First-principles data

| Compound | Space group | System | lab value | Functional | Remark | Result |
|---|---|---|---|---|---|---|
| tetragonal Li₈Cd(110) | No. 139 | - | - | r²SCAN | - | surface energy σ 0.48 J m⁻² |
| orthorhombic HoRhZn(210) | No. 62 | - | - | r²SCAN | - | E_ads(H) from r2SCAN -0.54 eV; E_ads(S) from r2SCAN -2.181 eV; E_ads(H) − E_ads(S) (r2SCAN) 1.64 eV |
| trigonal ScZn₂Ge₂(0001) | No. 164 | slab: large | - | r²SCAN | - | E_ads(H) from r2SCAN -0.392 eV; r2SCAN-calculated adsorption energy E_ads for CO -0.48 eV; ΔE(H*) − ΔE(CO*) computed with r2SCAN 0.08 eV |
| tetragonal calcium hydride iodide (CaHI) | No. 129 | - | - | r2SCAN+rVV10 | - | formation enthalpy -1.30 eV per atom |
| monoclinic BaBiBS₄(101̄) | No. 12 | - | - | r2SCAN+rVV10 | - | surface energy σ 0.34 J m⁻² |
| trigonal Bi₄As₂Se₃ | No. 164 | - | - | r2SCAN+rVV10 | - | rigidity modulus 28 GPa; tensile modulus 69 GPa |
| orthorhombic Pd₅Al₂Si(031) | No. 55 | - | - | LDA | - | E_vac − E_F 5.05 eV |
| Fe2Co3Ga | P-3m1 | - | - | PBEsol | - | net magnetization 1.60 Bohr magnetons per atom |
| tetragonal RbBaAg₂Te₄(105) | No. 107 | - | - | r²SCAN | perhaps lowered by a distortion | surface energy σ 0.31 J m⁻² |
| triclinic Cu₂InAlSe₂S₂(100) | No. 1 | - | - | r²SCAN | - | surface energy σ 0.47 J m⁻² |
| Pr4Cu3Bi8 | P-42m | (111) surface | - | r²SCAN | - | surface energy σ 0.69 J m⁻² |
| tetragonal Ti₆Co₇Ga₁₆(001) | No. 139 | - | - | r²SCAN | - | E_vac − E_F 4.55 eV |
| defect chalcopyrite CdAl2S4 | I-4 | - | - | DD-r2SCANH with spin-orbit coupling | - | lowest direct band-to-band transition energy minus band gap in DD-r2SCANH 0.05 eV |
| Mg4V2O9 | P-3c1 | - | - | DD-RSH-CAM | - | theoretical band gap E_g 4.88 eV |
| K3Ag3As2 | R-3m | (0001) surface | - | r2SCAN+rVV10 | may be polar | surface energy σ 0.52 J m⁻² |
| cubic niobium trialuminide (NbAl₃) | No. 221 | - | NbAl3 (I4/mmm): density = 4.54 g/cm³ | r²SCAN | - | calculated density 4.61 g/cm³; ΔE vs. competing phases 166 meV per atom; cohesive energy per atom 4.62 eV per atom; density of states at the Fermi energy 0.50 per eV per atom |
| Tl24Hg7BeBr40 | I-4m2 | - | - | HSEsol | - | theoretical electronic band gap E_g with SOC included 2.55 eV; calculated density 6.97 g/cm³; ΔE vs. competing phases 20 meV per atom |
| orthorhombic Mn₂GaB₂ | No. 65 | - | - | r²SCAN | - | elongation of the equilibrium crystal habit 1.35; flatness of the Wulff polyhedron 1.045; area fraction of the dominant facet family in the Wulff shape 40 %; average surface energy γ_avg of the Wulff particle 1.57 J m⁻²; ΔE_f (5 nm particle) -0.155 eV per atom |
| 2H-aluminium nitride | - | - | - | a fit to the RPA's screening (on r2SCAN's bands) | - | reciprocal screening length 1.39 Å⁻¹ |
| tetragonal Ba₂NiO₄ | No. 139 | - | - | r²SCAN | - | calculated density 6.48 g/cm³; ΔE vs. competing phases 100 meV per atom; cohesive energy per atom 4.96 eV per atom; density of states at the Fermi energy 0.65 per eV per atom |
| orthorhombic Sr₂La₂O₅(110) | No. 64 | - | - | r2SCAN+rVV10 | - | surface energy σ 1.12 J m⁻² |
| LiSb3O8 | P21/c | - | - | DD-RSH-CAM with spin-orbit coupling | - | theoretical DD-RSH-CAM direct–fundamental gap difference E_g,dir − E_g 0.00 eV |
| CaV2O6 | C2/m | - | - | r²SCAN | - | electron polaron level depth (E_CBM − ε_pol) 1.39 eV; self-trapping energy of the electron polaron 0.58 eV |
| monoclinic CoIr₂Te₆(001) | No. 12 | - | - | r²SCAN | - | surface energy σ 0.51 J m⁻² |
| monoclinic Ca₈Ti₁₅GeO₄₀ | No. 8 | - | - | r2SCANh | - | V/N 12.7 Å³ per atom |
| tetragonal cadmium silicon diphosphide (CdSiP₂) | No. 122 | - | - | r²SCAN | - | theoretical hydrostatic band-gap deformation potential (∂E_g/∂ ln V) 2.45 eV; hydrostatic pressure coefficient of E_g -29.5 meV per GPa; theoretical direct-gap volume deformation potential a_V 2.45 eV |
| rhombohedral Sb₃Se₄(0001) | No. 166 | - | - | r2SCAN+D4 | - | E_vac − E_F 4.56 eV |
| rhombohedral MgNi₆Si₄(101̄1) | No. 166 | no spin | - | r²SCAN | - | E_vac − E_F 4.17 eV |
| triclinic Al₇RhTi₈N₁₆ | No. 2 | - | - | r²SCAN | - | bulk elastic modulus 271 GPa |
| tetragonal lithium nickel vanadate (LiNiVO₄) | No. 95 | - | - | HSE06 | the magnetic order is undecided | maximum local magnetic moment 1.70 μB; spontaneous magnetization 0.00 T; energy by which FM order is favored over the best competing order 0.0 meV per magnetic atom |
| orthorhombic YCoC₂(100) | No. 38 | no spin | - | r²SCAN | - | E_vac − E_F 2.28 eV |
| Sr2(CN2)F2 | Cmce | - | - | r2SCAN+rVV10 | - | calculated density 4.08 g/cm³; ΔE vs. competing phases 6 meV per atom; cohesive energy per atom 5.69 eV per atom |